Calculated properties

Within r2SCAN+rVV10, bis(ethylcyclopentadienyl)ruthenium adsorbed on a full inhibitor layer of benzenethiol (bound by PhSH → C6H5S* + ½ H2; 2.8 per nm²), less one molecule per cell, on bare TiN(100) (1.78 nm² cell) (remark: its electronic state is in doubt) is found to have a shortest distance from the molecule's H to an inhibitor's H of 2.00 Å, a height of the precursor's Ru above the undisturbed layer's top heavy atom of 2.1 Å and a net Bader charge of the adsorbed molecule of 0.01 e.
the reaction CH2CO* → CHCO* + H* on Ru(10-11) was studied in optB88-vdW//rev-vdW-DF2 (remark: the same calculation in rev-vdW-DF2 missed its lab check), where its activation barrier from the adsorbed reactant equals 0.63 eV and its energy of the transition state relative to the gas-phase reactant equals -1.86 eV.
Within B2GP-PLYP-D3(BJ)//ωB97X-D3(BJ), TaH<sub>2</sub>⁻ formation by electron attachment to gas-phase TaH<sub>2</sub>F with loss of a neutral fluorine atom (remark: not checked against measurements; a ground state's spin is unsure; spin-contaminated) is found to have a thermochemical threshold energy at 0 K of 6.10 eV.
Within rev-vdW-DF2, OOH adsorbed on Cu(111) is found to have a net Bader charge on the adsorbate of -0.65 e, a work function change on adsorption (one adsorbate per 0.9 nm²) of -0.16 eV and a highest harmonic wavenumber of the adsorbate of 3559 cm-1.
Within scalar-relativistic CCSD(T), the isolated neutral Fe–La diatomic system (lowest-energy state found, zero impact parameter, as a function of c.m. collision energy) (remark: not checked against measurements) is found to have a distance of closest approach (at 30 eV) of 1.287 Å, a distance of closest approach (at 100 eV) of 1.060 Å, a distance of closest approach (at 300 eV) of 0.852 Å and a distance of closest approach (at 1000 eV) of 0.624 Å.
Within ωB97M-V//PBE0-D3(BJ), the gas-phase reaction Ti(NMe2)3(OH) → Ti(NMe2)2(OH) + NMe2 (remark: not checked against measurements; unsure, as CCSD(T) disagrees) is found to have a bond dissociation enthalpy at 298 K of 306.3 kJ/mol, a Gibbs energy of reaction at 298 K and 1 bar of 248 kJ/mol, a Gibbs energy of reaction at 500 K and 1 bar of 208 kJ/mol and a Gibbs energy of reaction at 700 K and 1 bar of 168 kJ/mol.
Ru substituting for Al (RuAl) in rhombohedral AlLaO<sub>3</sub> (space group R-3c) was studied in DD-RSH-CAM, where its emission width at 300 K (hole capture at charge 0) equals 0.70 eV.
Within PBE0-D3(BJ), the gas-phase reaction Ge(dmamp)2 + NH3 → Ge(NH2)(dmamp) + Hdmamp (dmamp: 1-dimethylamino-2-methyl-2-propoxo) (remark: not checked against measurements; the barrier from the reactants' complex may be much higher) is found to have an activation enthalpy at 298 K (one step, from separated reactants) of 79.0 kJ/mol and an activation entropy at 298 K and 1 bar (one step, from separated reactants) of -141 J/(mol K).
Within rev-vdW-DF2 with spin-orbit coupling, untwisted double-layer WS<sub>2</sub> with staggered AbA BcB stacking order (biaxially strained by +1%, stacking written from the bottom layer up, anion sites capitalized) (remark: not checked against measurements) is found to have a splitting of the top two valence bands at K of 72 meV and a mean electrostatic potential at the upper layer's atoms minus the lower's of -63.1 mV.
The reaction Si-Si + H2O → Si-OH + H-Si of one molecule with one Si-Si bond in amorphous SiOₓ with x = 1.75 (modelled as Si40O70) (at one 2.35 Å bond picked for a low product and as typical, with the attacked Si bonded to 3 O and 1 Si, and the leaving Si to 3 O and 1 Si at angles of 102°, 103° and 132° to the bond, at the transition state) was studied in r2SCAN+rVV10 (remark: the glass is a bond-switching model; other bonds change too), where its Bader charge of the attacked Si equals 3.08 e, its Bader charge of the leaving Si equals 2.70 e, its Bader charge of the molecule's O equals -1.29 e and its Bader charge of the transferred H equals -0.25 e.
Within DFT (r2SCAN), MnP-type PtSi(010) roughened by a half-monolayer strip of its own atoms between two straight steps (terrace width of about 11.9 Å, 134 Å² surface unit cell) (remark: not checked against measurements) is found to have a fraction of reflected electrons that keep their in-plane wavevector of 0.35 and a fraction of electrons reflected into another band of 0.38.
Within B3LYP-D4/C-PCM with no outer waters, In(NO<sub>3</sub>)(H<sub>2</sub>O)<sub>5</sub>²⁺ (aq) (octahedral, singlet, ligand bound by 1 O; ligand, in any protonation state: nitrate) is found to have a bond length from In to the ligand's O of 2.185 Å, a shortest bond length from In to water of 2.190 Å and a longest bond length from In to water of 2.206 Å.
A C atom (bonded to 3 H and Pt; C-Pt 2.11 Å) of intact adsorbed Pt(MeCp)Me3 on clean NiSi(010) (Pnma setting, b the shortest axis) (θ = 0.89 nm⁻²) was studied in r2SCAN ΔSCF on r2SCAN+rVV10 geometries (remark: not checked against measurements; the thin slab distorts; the surface is metastable, as it has a lower form; partly dissociated, with a bond stretched by over 18%; at best metastable, as a reacted form is lower), where its initial-state part of the C 1s shift (relative to C bonded to 3 H and Pt in gaseous Pt(MeCp)Me3, after adding the adsorbate-free surface's work function) equals 0.52 eV.
GaN:O in the held-flat layered hexagonal structure, O on 6.25% of anion sites, compensating cation vacancies on 2.08% of cation sites (supercell of Ga<sub>47</sub>N<sub>45</sub>O<sub>3</sub>, σ<sub>ij</sub> = 0 for all components) was studied in DFT (r2SCAN) (remark: not checked against measurements), where its energy relative to the wurtzite phase equals 456.7 meV per formula unit.
1H-WSe<sub>2</sub> monolayer, free-standing, with two side-by-side Se vacancies in the upper Se plane and one Ir atom was studied in r2SCAN+rVV10 (remark: not checked against measurements; from below, a trap on the path costs more to leave), where its barrier to pass through the sheet from where it lands (from above) equals 3.65 eV and its barrier to pass through the sheet from where it lands (from below) equals 0.10 eV.
Within r2SCAN+rVV10, the reaction RuO4 → RuO3* + O* (dissociative adsorption) on bare W(110) (1.13 nm² cell) (remark: a structure isn't fully relaxed; other bonds change too; the saddle covers only a later part of the step) is found to have a Bader charge of the reacting W atom at the transition state of 0.66 e, a Bader charge of the reacting Ru atom at the transition state of 1.02 e and a Bader charge of the reacting O atom at the transition state of -1.09 e.